the gas-phase dissociation TiOF2⁺ → TiF2⁺ + O / ωB97M-V//ωB97X-D3(BJ) (remark: not checked against measurements; unsure, as CCSD(T) disagrees) / D(0 K): 2.87 eV
silicon carbide (SiC) in P63mc, 4H polytype, in tension along [0001], other stresses relaxed / RPBE (remark: the same calculation in r2SCAN missed its lab check) / ideal strength in tension (first peak of the true stress vs. strain curve): 43.0 GPa
diamond cubic silicon, Au_i center, charge +1, no free-carrier scattering / HSE06 (partly with r2SCAN force constants) + T-matrix and Boltzmann transport (remark: the same calculation in r2SCAN missed its lab check on dopants that give free carriers; rough, as it's largely extrapolated to long waves; from a small supercell, whose images affect the defect strongly; rough, as an atom is too loosely held to be harmonic) / κ_ph (T = 300 K, n_def = 1 × 10²¹ cm⁻³): 11.7 W/m-K
isolated system of one neutral yttrium atom and one neutral palladium atom, lowest electronic state found, head-on collision, by centre-of-mass energy / scalar-relativistic PBE0 (remark: not checked against measurements) / r_min at 1 eV: 1.789 angstrom / r_min at 3 eV: 1.715 angstrom / r_min at 10 eV: 1.567 angstrom / r_min at 30 eV: 1.375 angstrom / r_min at 100 eV: 1.131 angstrom / r_min at 300 eV: 0.910 angstrom